First-principles data

a free-standing (100) film of 6 cation layers cut from polar orthorhombic (Pca21) ZrO2, polar axis c, 1×2 cell, bare, doped with 1 Ba for Zr and 1 O vacancy per 51 Å² cell, dopants in the outermost cation layer
functional: one-shot HSE06 on r²SCAN+rVV10 orbitals and geometries
remark: not checked against measurements; the doped film is only metastable
E_sol(Ba) per Ba, rocksalt BaO absorbed, monoclinic ZrO₂ expelled: -1.124 eV per Ba

unsupported (001) nanosheet comprising 6 cationic layers of m-Hf₀.₅Zr₀.₅O₂ (P21/c), Hf and Zr in alternate planes, 2×1 cell, bare, doped with 1 Ba for Hf and 1 O vacancy per 53 Å² cell, dopants in the middle layers
functional: r²SCAN+rVV10
remark: not checked against measurements
E_sol(Ba) per Ba, rocksalt BaO absorbed, monoclinic HfO₂ expelled: 1.503 eV per Ba